Computed values

[DFT (r2SCAN)] Ti6MnAl3 in P21/m: largest sphere-integrated spin magnetisation = 3.56 μ_B
[DFT (r2SCAN)] Ba5Al5Ge in P-6m2, no. 187: ε_2 at 3 eV excluding the intraband (Drude) term = 15, ε_2 at 5 eV excluding the intraband (Drude) term = 4.1
[DFT (r2SCAN)] CaAg2RhF8 in P2/m, no. 10: ΔE_f = -2.18 eV atom⁻¹
[DFT (r2SCAN)] FeSb2 in I4/mcm, no. 140: absorption cross section per particle volume (C_abs/V) for a small sphere immersed in water, 400 to 700 nm = 9.2 μm²/μm³, absorption cross section per particle volume (C_abs/V) for a small sphere immersed in water, 700 to 1350 nm = 3.6 μm²/μm³
[DFT (r2SCAN)] BaMgPt2Al in I-4m2, no. 119: density of states at the Fermi energy including spin-orbit interaction = 0.43 per eV per atom
[DFT (r2SCAN)] ScRuIrGa in Pmmm, no. 47: lightness (L*) = 72, CIELAB a* = -1, CIELAB b* = -1, chroma (C*_ab) = 1
[DFT (r2SCAN)] Co2Ni9Zn in P4/mmm, no. 123: d(log moment)/d(log volume) = 0.55, hydrostatic bulk modulus = 209 GPa
[DFT (r2SCAN)] LiInZrS4 in Imma, no. 74: m_e* = 0.51 m₀